When L11 PtCu [R-3m] is calculated with PET-OMat-S (machine-learned potential), the ΔE$_{f}$ is -0.2 eV/atom. When Ir3Rh3Sn2 [R-3m] (2 + 2 superlattice) is calculated with OFR2 (remark: doubtful: it includes the strain energy of another functional's geometry), the ΔE$_{f}$ is -0.1 eV/atom. When Nb5V5Cr2 [Pmma] (2 + 2 superlattice) is calculated with optPBE-vdW (remark: doubtful: it includes the strain energy of another functional's geometry), the ΔE$_{f}$ is 0.0 eV/atom. When orthorhombic Ge$_{4}$La$_{2}$PdPt [Amm2] (1:1 superlattice) is calculated with DFT (PBEsol), the ΔE$_{f}$ is -0.9 eV/atom. We ran DFT (r2SCAN) on orthorhombic Mo$_{2}$NbSi$_{2}$Zr [Pmn2$_{1}$] and found that its ΔE$_{f}$ is -0.6 eV/atom. When Ta3Nb3Zn2 [R-3] (2 + 2 superlattice) is calculated with SevenNet-0 (machine-learned potential), the ΔE$_{f}$ is 0.0 eV/atom. When tetragonal Mo$_{4}$Ta [I4/m] is calculated with DFT (PBEsol), the ΔE$_{f}$ is -0.1 eV/atom. We ran MS0 on In3GaTe2S2 [Pm] (remark: doubtful: it includes the strain energy of another functional's geometry) and found that its ΔE$_{f}$ is -0.4 eV/atom. When TaNbRu2Co2Pt2 [Pmmm] (2 + 2 superlattice) is calculated with OFR2 (remark: doubtful: it includes the strain energy of another functional's geometry), the ΔE$_{f}$ is -0.4 eV/atom. When monoclinic AlLaTe$_{2}$ [Pm] is calculated with r2SCAN+D3(BJ) (remark: doubtful: it includes the strain energy of another functional's geometry), the ΔE$_{f}$ is -1.2 eV/atom. We ran DFT (r2SCAN) on orthorhombic AsW [Pnma] and found that its ΔE$_{f}$ is 0.0 eV/atom. When monoclinic ordered Sc$_{0.5}$Al$_{0.25}$Ga$_{0.25}$N [Pm] (3:3 superlattice) is calculated with DFT (PBEsol), the ΔE$_{f}$ is -1.4 eV/atom.